Calculated properties

Q: What does ωB97M-V/SMD//B3LYP-D4 give for the aqueous reaction H2O + SiH(SiH3)(OSiH3)2 → SiH(OH)(OSiH3)2 + SiH4 (undissociated molecules at 1 mol/L in pure water, no explicit solvent) (remark: checked against only a few measurements)?
A: The ΔG at 25 °C is -132.9 kJ mol⁻¹ and the electronic reaction energy is -119.0 kJ mol⁻¹.

Task: estimate the DFT-HSE06 result for an N atom (bonded to 3 Si at 1.73 to 1.86 Å; 3.0 Å from the defect's centre; 3.9 Å into the amorphous Si3N4 from the interface at the N face (000-1) of Al0.25Ga0.75N) at an N vacancy (charge +2; spin moment 1 μB; 1.8 Å into the amorphous Si3N4 from the interface at the N face (000-1) of Al0.25Ga0.75N) in a stack of Si3N4 on polar-face Al0.25Ga0.75N (remark: one small model of the interface).
Answer: nitrogen partial atomic charge (IAO scheme, ground state) -1.03 e

Task: estimate the transition-state theory on r²SCAN+rVV10 result for the reaction BH3(g) + Cl* → BH2* + HCl(g) (exchange with a surface group; the two bonds swap partners) at a surface Ge atom next to Si on Cl-terminated Si(001)-(2×1) (simulation box cross-sectional area: 2.36 nm2) (remark: not checked against measurements).
Answer: log10 of the barrier-crossing rate in s⁻¹ per vacant site from the gas phase at 400 °C and 1 Torr -8.2, log10 of the barrier-crossing rate in s⁻¹ per vacant site from the gas phase at 600 °C and 1 Torr -5.7, log10 of the barrier-crossing rate in s⁻¹ per vacant site from the gas phase at 800 °C and 1 Torr -4.0, log10 of the barrier-crossing rate in s⁻¹ per vacant site from the gas phase at 1000 °C and 1 Torr -2.9 and log_10 k(400 °C) for barrier crossing by the adsorbed reactant (k in s⁻¹) -0.1

Task: estimate the transition-state theory on r²SCAN+rVV10 (no better than guessing on published processes) result for the initial uptake of bis(ethylbenzene)molybdenum after the inhibitor 3-hexyne (100 Pa; a full layer wherever it stays) on bare Mo(110) vs. a-SiO2 (4.1 OH/nm²) (precursor partial pressure 10 Pa) (remark: this method missed its lab check on sticking probabilities; first steps on ideal surfaces, not a film's selectivity; one patch of a glass that a learned potential made; the limits are for a further step that takes 1 s or no time; the slab has a lower form; this approach missed its lab check on selectivity; uptake on Mo(110) is rough; uptake on SiO2 is rough).
Answer: lower bound on log10(r_uptake on Mo(110) / r_uptake on SiO2) at 150 °C -12.8, lower bound on log10(r_uptake on Mo(110) / r_uptake on SiO2) at 250 °C -10.5, lower bound on log10(r_uptake on Mo(110) / r_uptake on SiO2) at 350 °C -8.8, maximum log10 ratio of uptake rates, Mo(110) over SiO2, at 150 °C (upper bound) -11.3, maximum log10 ratio of uptake rates, Mo(110) over SiO2, at 250 °C (upper bound) -6.6 and maximum log10 ratio of uptake rates, Mo(110) over SiO2, at 350 °C (upper bound) -3.4

Task: estimate the DFT-HSE06 result for V_In in InP (overall spin moment 2 μB when the defect charge is -1, 1 μB when it is -2) (remark: the same atoms are lower as another defect; the spin is unsure; such values missed their lab check).
Answer: energy of the effective phonon mode at charge -1, 1D configuration coordinate for the -1/-2 transition 11 meV, relaxation energy in charge state -2, from the equilibrium geometry of charge state -1 0.40 eV, Huang-Rhys parameter for charge state -2, from the relaxed geometry of charge state -1 30 and energy of the effective phonon mode at charge -2, 1D configuration coordinate for the -1/-2 transition 13 meV

Task: estimate the PBEsol on HSE06 geometries result for C_i in monoclinic HfO2 [P21/c] (charge -1, spin 1/2, about C1 symmetry, nucleus: C with 1 O at 1.43 Å and 3 Hf at 2.17 to 2.51 Å, part of the defect and with the most spin) (remark: this charge is never the stable one).
Answer: isotropic HFCC for ¹³C 36.6 MHz, axial component b of the carbon-13 hyperfine tensor (A∥ = a + 2b) 49.8 MHz and Voronoi spin population of the atom 0.535 electrons

Task: estimate the r²SCAN+rVV10 result for the reaction MoOF4 → MoOF3* + F* at a full inhibitor layer of aniline (bound by aniline → C6H6N* + ½ H2; 4.5 per nm²), less one molecule per cell, on pristine TiN(100) (1.78 nm² of surface per supercell) (remark: not checked against measurements).
Answer: reaction energy to the adsorbed products, relative to the separated reactants -4.73 eV

Task: estimate the ωB97M-V//r²SCAN+rVV10 result for NH2 adsorption on Si(100)-2×1 with a single Cl on each atom of every dimer (not dissociated, surface concentration 0.85E14 cm-2) (remark: not checked against measurements; at best metastable, as a reacted form is lower in r2SCAN+rVV10; a bond of the surface opens).
Answer: ΔE_ads (negative means binding) -1.86 eV

Q: What does DFT-r2SCAN give for an H atom (neighbours Zn at 1.77 Å (which has 3 O), Zn at 1.78 Å (5 O), Zn at 1.80 Å (5 O); nearest O at 2.40 and 2.46 Å) at interstitial H (charge 0; as H on metal; nearest metals Zn at 1.8 Å, Zn at 1.8 Å, Zn at 1.8 Å, In at 2.9 Å and Zn at 3.3 Å) in non-crystalline In–Ga–Zn oxide with [In]:[Ga]:[Zn] = 5:1:6 (remark: a learned potential made the glass; the structure isn't a minimum in HSE06; this form is never the stable one in HSE06)?
A: The s-orbital spin population in the atom's PAW sphere is 0.108 electrons.

Q: What does DFT-PBEsol give for Zn diffusion along the Σ5 (210)[001] symmetric tilt grain boundary in fcc Cu (remark: the same calculation in r2SCAN missed its lab check)?
A: The energy of Zn in the substitutional position above its ground-state configuration there is 0.00 eV, the ΔE(Zn_Cu–V_Cu) vs. the lowest-energy Zn configuration there is 0.30 eV and the Zn interstitial(cy) energy relative to the Zn ground-state configuration there is 0.33 eV.

Q: What does rev-vdW-DF2 give for the surface dissociation step COOH* + * → CO2* + H* on Al/Rh-terminated RhAl(110)?
A: The transition-state O–H bond length for the bond being broken is 1.45 Å, the modulus of the imaginary harmonic frequency of the transition structure on a rigid slab is 1224 1/cm, the net QTAIM charge on the adsorbate in the transition state is -0.87 e and the ΔE_ZPE‡ for the forward reaction is -0.23 eV.

Task: estimate the DFT (LDA) result for a rutile TiO2 supercell (8 formula units) with 1 Lu substituting for Ti and 1 F for O (most stable arrangement identified, unstressed, Imm2 (No. 44), ideal rutile frame with a ≤ b) (remark: not checked against measurements).
Answer: unit-cell edge length a 4.595 Å, unit-cell dimension b 4.595 Å, lattice constant c 2.988 Å, cell volume divided by the number of formula units 31.53 Å3 and greatest deviation of any interaxial angle from 90° 1.5 deg

Task: estimate the r²SCAN with half a core hole result for an O atom (neighbours Zn at 2.03 Å (which has 4 O), Zn at 2.11 Å (4 O), In at 2.11 Å (6 O), In at 2.32 Å (6 O)) in non-crystalline In–Ga–Zn oxide with [In]:[Ga]:[Zn] = 1:1:2 (undefected host, quenched structure no. 4, broadening width 1 eV, energies corrected to reproduce the experimental peak in ZnO) (remark: not checked against measurements; a learned potential made the glass).
Answer: absolute height of the 1st of 4 peaks in the oxygen K-edge absorption spectrum 1.11 Mb, X-ray absorption cross-section σ at the 2nd of 4 O K-edge peaks 1.07 Mb, O K-edge XANES peak cross-section (peak 3 of 4) 0.76 Mb and maximum cross-section of the 4th of 4 peaks in the O K-edge absorption spectrum 0.42 Mb

Q: What does DFT-HSE06 give for Ru_W in 2H-WSe2?
A: The most positive thermodynamically stable charge state is 1 e.

Task: estimate the one-shot HSE06 on r²SCAN+rVV10 orbitals and geometries result for an isolated slab with 5 metal-atom layers built from bulk P21/c ZrO2 in the (-111) orientation (ε_xx = ε_yy = -1.5%, clean slab) (remark: not checked against measurements; the k-mesh can miss a band edge).
Answer: ionisation potential averaged over the two faces 7.71 eV, EA (average of both surfaces) 2.58 eV and calculated band gap (counting any surface states) 5.14 eV

Task: estimate the PBE0-D3(BJ) result for the gas-phase reaction Zn(allyl)Cl → ZnCl + allyl.
Answer: smallest Zn-C interatomic distance to the leaving ligand in the reactant 1.932 Å, longest Zn-C bond length to the leaving ligand in the reactant 3.745 Å, Wiberg-Mayer bond order to the leaving group (total) 0.66, relaxed stretching force constant of the bond being broken 218 N/m, Q_Bader(L), L = leaving ligand, reactant geometry -0.33 e and D_e (frozen fragment geometries) 299 kJ mol⁻¹